| Compound | System | Theory | QTAIM charge of the reacting Mo atom at the transition state [e] | QTAIM charge of the reacting C atom at the transition state [e] | QTAIM charge of the reacting H atom at the transition state [e] |
|---|---|---|---|---|---|
| bare Mo(110) | reaction MoO2(acac)2 → C10H13MoO6* + H* (by C-H scission; MoO2(acac)2 = bis(acetylacetonato)dioxomolybdenum) at a full inhibitor layer of acetic acid (bound by AcOH → C2H3O* + O* + ½ H2; 3.9 per nm²), 1.54 nm² cell | r²SCAN+rVV10 | 0.68 | -0.20 | -0.15 |